* amorphous Al2O3 with 7.2 OH per nm², MoCl5 adsorbed on a full inhibitor layer of CF3C2H4SH (bound by CF3C2H4SH + OH* → C3H4SF3* + H2O; 2.7 per nm²), 1.11 nm² cell: optB88-vdW//r2SCAN+rVV10 (remark: not checked against measurements; one patch of a glass that a learned potential made; the slab has a lower form) molecular E_ads, negative for exothermic adsorption -2.00 eV
* wurtzite GaN (space group P6₃mc, No. 186), interstitial Ti (Tiᵢ), charge +3, spin 1/2, about Cs symmetry, nucleus: Ga with 4 N at 1.93 to 2.05 Å, 4.2 Å from the atom with the most spin, mean of 2 alike: HSE06 (remark: the isotropic part lacks core polarization) smallest-magnitude principal value of the ⁶⁹Ga hyperfine tensor -4.17 MHz, middle principal value of A(⁶⁹Ga) by magnitude -4.85 MHz, gallium-69 hyperfine parameter along the principal axis of strongest coupling -5.87 MHz
* low-density amorphous SiO₂ network, one HF molecule, most stable site in a single supercell, center 2.54 Å from the nearest unperturbed host atom, shortest guest–host distance d(H–O) = 1.64 Å, static: r2SCAN+rVV10 (remark: the glass is a bond-switching model) maximum guest harmonic frequency in the frozen-host approximation 3490 cm⁻¹, rigid-host harmonic frequency ω of guest mode 2 (in descending order of frequency) 780 cm⁻¹, 3rd highest harmonic frequency from the guest-only partial Hessian 660 cm⁻¹, rigid-host harmonic frequency ω of guest mode 4 (in descending order of frequency) 200 cm⁻¹, rigid-host harmonic frequency ω of guest mode 5 (in descending order of frequency) 100 cm⁻¹, rigid-host harmonic frequency ω of guest mode 6 (in descending order of frequency) 90 cm⁻¹
* monoclinic (P21/c) Hf0.5Zr0.5O2 with Cd on 9.38% of the cation sites and compensating vacancies on 4.69% of the O sites, stress-free, one quasi-random Zr15Hf14Cd3O61 cell: r2SCAN+rVV10 (remark: not checked against measurements; the polar phase is strongly distorted; a more distorted form of the stress-free polar phase is lower) ΔE relative to the polar Pca2_1 phase -26.1 meV per formula unit
* aqueous Si(OH)₃-C(SiH₃)₃ + HF₂⁻ reaction (Si-C bond broken, SiC or SiCO cluster model), with 3 extra explicit water molecules and 1 M etchant, via an associative route other than the lowest route identified: LC-ωPBE-D3(BJ)/SMD//B3LYP-D4 (remark: this method missed its lab check) Gibbs energy of activation at 25 °C taken as the largest increase from the reactants or any preceding minimum 103.0 kJ mol⁻¹
* gas-phase electron-impact dissociative ionization e + MnO(OH)₂ → Mn(OH)₂⁺ + O + 2e: CCSD(T)//ωB97X-D3(BJ) (remark: not checked against measurements; some of this molecule's thresholds have a large triples correction; spin-contaminated) thermodynamic threshold (T = 0 K) 12.49 eV
* the aqueous half-reaction [Cr(H2O)6]³⁺ + e⁻ ⇌ [Cr(H2O)6]²⁺: r2SCAN-D4/SMD//B3LYP-D4 with 12 explicit outer waters (remark: the method's mean absolute error on like measurements is 0.30 V) standard electrode potential relative to the standard hydrogen electrode (SHE) -0.90 V
* alpha-Si₃N₄, substitutional Mg impurity at the Si site (Mg_Si), 6c site, 4-fold coordinated by nitrogen, average site–N distance 1.73 Å: r2SCAN with HSE06 band edges + a polaron self-interaction correction (remark: such peaks were too low in GaN) photoluminescence peak energy for radiative recombination of a conduction-band electron with the defect in charge state -1 3.39 eV
* gas-phase dissociative ionization e⁻ + Mo(NCMe) → Mo + MeCN⁺ + 2 e⁻, NCMe: acetonitrile: ωB97M-V//ωB97X-D3(BJ) (remark: not checked against measurements) thermodynamic threshold (T = 0 K) 12.44 eV
* clean tungsten (110) surface, reaction [C6H4N3]H* + HfCp(NMe2)3 → [C6H4N3]Hf(C5H5)(NMe2)2* + HNMe2 (HfCp(NMe2)3 = (cyclopentadienyl)tris(dimethylamido)hafnium) at a full inhibitor layer of benzotriazole (bound by benzotriazole → C6H5N3*; 2.0 per nm²), slab cell with a surface area of 1.48 nm²: optB88-vdW//r2SCAN+rVV10 (remark: not checked against measurements; a spectator ligand has slipped on or left its metal; from a constrained structure, not a true saddle) E_TS relative to the separated reactants -0.06 eV, barrier height measured from the adsorbed state 1.28 eV
* clean InP(110), reaction CBr4(g) → CBr3* + Br* (dissociative adsorption; CBr3 goes to the P atom and Br to the In atom) at two top atoms that surface each other across a trough (bare In and bare P), 1.47 nm² cell: r2SCAN+rVV10 (remark: this method missed its lab check on barriers) ΔE‡ (from the adsorbed state) 0.52 eV, E_TS relative to separated reactants -0.23 eV, overall reaction barrier, maximum energy rise from any state to a subsequent state 0.52 eV
* Ga-doped wurtzite AlN with Ga on 16.7% of cation sites, zero pressure, one Al₄₀Ga₈N₄₈ SQS: PBEsol static dielectric constant perpendicular to c at fixed strain 8.54, clamped static relative permittivity along the c axis 9.95